Formula	Space group	System	Method	Result	experiment
Re3SiAs6	Fmm2, orthorhombic	-	r2SCAN+rVV10	incompressibility 186 GPa	-
BaHAt	Pnma, orthorhombic	-	r2SCAN+rVV10	calculated band gap E_g 3.31 eV	-
Be5NiN3	P-6m2, hexagonal	-	DFT-r2SCAN	formation energy from the elements -0.82 eV atom⁻¹	-
LaTeF	Pnma, orthorhombic	-	DFT-r2SCAN	density 6.13 g/cm³; decomposition energy ΔE_d (compound minus competing phases) 27 meV atom⁻¹; cohesive energy E_c 5.40 eV atom⁻¹	-
Na3HoCl6	P21/c	-	r2SCAN+rVV10	density 3.09 g/cm³; decomposition energy ΔE_d (compound minus competing phases) 2 meV atom⁻¹	-
WCoB	Pnma	-	r2SCAN+rVV10	ε_d of occupied Co states -2.50 eV	-
SrBC2I	P21, monoclinic	-	DFT-r2SCAN	density 4.20 g/cm³; decomposition energy ΔE_d (compound minus competing phases) 0 meV atom⁻¹; cohesive energy E_c 5.69 eV atom⁻¹	-
La2ErO3(BO3)	C2/m	-	DFT-PBE	atomic volume 15.1 Å³/atom	-
SrZrO3	Pnma	-	DFT-PBE	magnetization M 0.00 μ_B/atom	-
zirconium cobalt hydride	Cmcm, orthorhombic	no spin	DFT-PBE	density 6.44 g/cm³; cohesive energy E_c 4.01 eV atom⁻¹; electronic density of states at the Fermi level N(E_F) 0.54 per eV per atom	ZrCoH3 (Cmcm): density = 6.5 g/cm³
NaTi2Cl6	Fdd2, orthorhombic	-	DFT-PBE	formation energy from the elements -1.63 eV atom⁻¹	-
cadmium hydroxide	Pmn21, orthorhombic	-	r2SCAN+D4	density 5.01 g/cm³; decomposition energy ΔE_d (compound minus competing phases) 23 meV atom⁻¹	Cd(OH)2 (P-3m1): density = 4.79 g/cm³ (given as specific gravity)